DFT results

According to DFT-HSE06, the (Sb(Si) + P(Ge)) complex in zinc blende Si0.5Ge0.5 in F-43m (an ordered alloy, charge +1, spin 1/2, about C3v symmetry, nucleus: Sb with 3 Ge at 2.61 Å and 1 P at 2.76 Å, part of the defect, 2.76 Å from the atom with the most spin) (remark: the isotropic part lacks core polarization) has an isotropic ¹²¹Sb hyperfine coupling a of 3036 MHz and an axial ¹²¹Sb hyperfine coupling b (A∥ = a + 2b) of 125 MHz.

At the DFT-HSE06 level, the (Sb(Sn) + Ga(Sn)) complex in rutile SnO2 (charge +1, spin 1/2, about Cs symmetry, nucleus: Sb with 6 O at 1.97 to 2.01 Å, part of the defect, 4.88 Å from the atom with the most spin) (remark: the isotropic part lacks core polarization) shows an isotropic ¹²¹Sb hyperfine coupling a of -0.71 MHz and an axial ¹²¹Sb hyperfine coupling b (A∥ = a + 2b) of 0.16 MHz.